Calculated properties

We ran r²SCAN+rVV10 on a free-standing (111) film of 5 cation layers cut from non-polar orthorhombic (Pbcn) HfO2 (indexed on a 4.9 × 5.7 × 5.2 Å cell, at -3% biaxial strain, bare) (remark: not checked against measurements; it may have no barrier to the lower form; only metastable) and found that its ⟨M–O⟩ bond length of 2-coordinated O at the lower-vacuum-level termination is 1.99 Å, its average QTAIM atomic charge of O coordinated to 2 cations at the surface with the lower vacuum level is -1.27 e, its ⟨M–O⟩ bond length of 3-coordinated O at the lower-vacuum-level termination is 2.13 Å, its average QTAIM atomic charge of O coordinated to 3 cations at the surface with the lower vacuum level is -1.33 e, its ⟨M–O⟩ bond length of 4-coordinated O at the lower-vacuum-level termination is 2.19 Å and its average QTAIM atomic charge of O coordinated to 4 cations at the surface with the lower vacuum level is -1.35 e.